Computed values

We ran LDA on the (0001) face of hcp silver (P6₃/mmc) (11.8 Å film) and found that its density of states within about 0.2 eV of the Fermi level is 0.291 states/eV per atom.

We ran PBE on the (010) face of MoW₂ (Fmmm) (4.5 Å film) and found that its density of states within about 0.2 eV of the Fermi level is 0.965 states/eV per atom.

We ran PBE on Ce2O2Te (I4/mmm) (remark: doubtful) and found that its density of states within about 0.2 eV of the Fermi level is 2.994 states/eV per atom.

We ran PBEsol on LaLi₄Rb (P6/mmm) and found that its density of states within about 0.2 eV of the Fermi level is 0.870 states/eV per atom.

When a (10-10) film of ZrN (about 8 Å thick, with Ta for the outermost Zr) is calculated with PBE, the density of states within about 0.2 eV of the Fermi level is 0.322 states/eV per atom.

When the (010) face of Ge₂IrPt (Pmc2₁) (18.8 Å film) is calculated with LDA, the density of states within about 0.2 eV of the Fermi level is 0.205 states/eV per atom.

We ran r2SCAN on CoFe₂Pt (Cmcm) and found that its density of states within about 0.2 eV of the Fermi level is 0.618 states/eV per atom, its spin polarisation near the Fermi level is -59.40 % and its largest spin moment on one atom is 3.013 μB.

When the (110) surface of FeB (I41/amd) (5.1 Å film) is calculated with PBEsol, the density of states within about 0.2 eV of the Fermi level is 0.669 states/eV per atom, the spin polarisation near the Fermi level is -38.60 % and the largest spin moment on one atom is 1.875 μB.

When the (0001) face of hcp palladium (P6₃/mmc) (6.8 Å film) is calculated with PBE, the density of states within about 0.2 eV of the Fermi level is 2.375 states/eV per atom.

When the (010) face of Mo₄Ta (Fmmm) (9.1 Å film) is calculated with PBE, the density of states within about 0.2 eV of the Fermi level is 0.869 states/eV per atom.

We ran PBEsol on the (010) face of CrN₃Ti₂ (Immm) (4.2 Å film) and found that its density of states within about 0.2 eV of the Fermi level is 0.431 states/eV per atom, its spin polarisation near the Fermi level is 3.25 % and its largest spin moment on one atom is 2.427 μB.

When the (100) face of B₄V₃ (Immm) (4.4 Å film) is calculated with PBEsol, the density of states within about 0.2 eV of the Fermi level is 0.572 states/eV per atom.

We ran PBE on a 2D sheet of S₂Se₂TiZr (Pm) (2 layers) (remark: doubtful) and found that its density of states within about 0.2 eV of the Fermi level is 0.122 states/eV per atom.

We ran PBEsol on the (110) surface of MnRh (Pm-3m) (12.7 Å film) and found that its density of states within about 0.2 eV of the Fermi level is 0.973 states/eV per atom, its spin polarisation near the Fermi level is 47.25 % and its largest spin moment on one atom is 3.727 μB.

We ran PW91 on the (11-20) face of CGe₄Si₃ (P3m1) (5.7 Å film) and found that its density of states within about 0.2 eV of the Fermi level is 0.253 states/eV per atom.

We ran r2SCAN on a sheet of 1T-TaSe2 (P-3m1) (3 layers) and found that its density of states within about 0.2 eV of the Fermi level is 0.481 states/eV per atom.